Crystal, Symmetry, System, Theory, Remark, Result
Ca6S5, C2/m, "(010) facet, 17.9 Å film", DFT-HSE06, -, calculated band gap 1.0 eV
W5Nb2C7, P-6m2, -, DFT-HSE06, -, density of states within about 0.4 eV of the Fermi level 0.263 states/eV per atom
CuPt5Co4, Cm, -, EAM (force field), -, elastic Debye temperature 248.4 K
Ru2B3, P63/mmc, "Os substituting for Ru, 1 in 16", DFT-PBEsol, -, substitution energy 0.2 eV
Cr2WTa, Fm-3m, "neutral Cr vacancy (VCr), 32-atom cell", r2SCAN+rVV10, -, density of states within about 0.4 eV of the Fermi level 0.694 states/eV per atom
MoTa, P4mm, "neutral Mo vacancy (VMo) (next to 9 Mo and 5 Ta), 24-atom cell, Ta-rich", DFT-HSE06, doubtful: it includes the strain energy of another functional's geometry, formation energy 4.2 eV
GaCu2Hf2, P4/mbm, "(100) facet, 13.0 Å film", DFT-PBEsol, -, surface energy 2.1 J/m2
thortveitite-type calcium pyroarsenate, -, "(110) facet, 16.6 Å film", r2SCAN-L, doubtful: it includes the strain energy of another functional's geometry, surface energy 0.6 J/m2
Al2S3, C2/m, "(100) surface, 7.4 Å film", DFT-r2SCAN, -, surface energy 0.2 J/m2
Pb2CaBr6, C2/m, -, r2SCAN+rVV10, doubtful, hole mass (harmonic mean over directions) 1.509 m_e
BaRu2O8, C2/m, -, DFT-r2SCAN, -, volume 16 Å³/atom
Ir5Ta4Hf, P4/mmm, -, DFT-r2SCAN, -, density of states within about 0.2 eV of the Fermi level 0.726 states/eV per atom
Sn8Ge7Si, P3m1, "neutral Sn self-interstitial (Sn_i), 48-atom cell, from the pure elements", r2SCAN+SOC, doubtful: it includes the strain energy of another functional's geometry, formation energy 2.3 eV
Pt6Al6Nb3Ti, Pmm2, -, r2SCAN+D3(BJ), -, formation energy -0.7 eV/atom
body-centered cubic vanadium, -, "Ag at a substitutional site (Ag_V), 1 in 54", SOGGA, -, density of states within about 0.4 eV of the Fermi level 1.534 states/eV per atom
A15 niobium-germanium, -, "Co at the Ge position (CoGe), 1 in 8", DFT-PBEsol, -, density of states within about 0.4 eV of the Fermi level 1.053 states/eV per atom
In2Mg4N, I4_1/amd, "(110) facet, 7.7 Å film", DFT-PBEsol, -, surface energy 1.0 J/m2
Co4Ca3Si4, I-42m, -, DFT-r2SCAN, -, density of states within about 0.4 eV of the Fermi level 0.525 states/eV per atom
Sn2AlTi5, I4/mcm, "(100) facet, 10.5 Å film", MGGAC, -, work function 4.5 eV
TaZrSe2Te2, P-3m1, "neutral Ta on the Te site (TaTe), 24-atom cell", r2SCAN-L, -, density of states within about 0.4 eV of the Fermi level 0.455 states/eV per atom
TlAl3Ni6Y2, C2/m, -, PET-OMat-S (machine-learned potential), -, shear modulus (Hill average) 56.83 GPa; Young's modulus (Hill average) 146.8 GPa; highest zone-centre vibration of the computed cell 408.6 cm⁻¹; energy of mixing from YNi3Al2 and YNi3Tl2 in the Cmmm structure 3.533 meV/atom; Poisson's ratio (Hill average) 0.291; longitudinal speed of sound in a polycrystal 5.181 km/s
RbAuCdS2, Pcca, "(001) surface, 7.0 Å film", DFT-r2SCAN, -, electron affinity 2.6 eV
C14 Laves phase Co2Ta, -, "Mn at the Ta position (MnTa), 1 in 12", DFT-PBEsol, -, substitution energy 0.7 eV
Zr3Hf2ScN6, C2/m, -, PET-OMAD-S (machine-learned potential), without LO-TO splitting, highest zone-center phonon frequency 561 cm-1
SnCdPb2Te4, P4mm, "P at the Te position (PTe) (next to 1 Cd, 1 Pb and 4 Sn), 1 in 16", DFT-r2SCAN, -, density of states within about 0.4 eV of the Fermi level 0.245 states/eV per atom
Sc4P3Te, P6_3/mmc, "neutral Sc vacancy (VSc) (3-fold site), 48-atom cell", DFT-PBEsol, -, density of states within about 0.4 eV of the Fermi level 0.245 states/eV per atom
Cu3AsS4, Pmn2_1, "Br at the S position (BrS) (site 2 of 3), 1 in 16", DFT-r2SCAN, -, lattice constant a 7.359 Å; lattice constant b 6.413 Å; lattice constant c 6.282 Å; mean distance from the doped site to its 4 nearest neighbours 2.608 Å; change in volume per atom 2.396 %
SnGa2Co2, P-3m1, "(0001) facet, 14.6 Å film", DFT-PBEsol, -, surface energy 1.6 J/m2
Ba2In2O5 (barium indate), C2/m, -, DFT-HSE06, -, formation energy -2.1 eV/atom
Co7Nb4Ti2, R3m, "Ta at the Ti position (TaTi) (15-fold site), 1 in 8", DFT-r2SCAN, -, substitution energy 0.2 eV
SnIr2LaSb, Cmme, "In at the Sn position (InSn), 1 in 6", DFT-r2SCAN, -, substitution energy 0.2 eV
V2Se3, P-1, "(110) surface, 8.0 Å film", DFT-HSE06, not the ground state; doubtful, net magnetic moment 0.7 μB/atom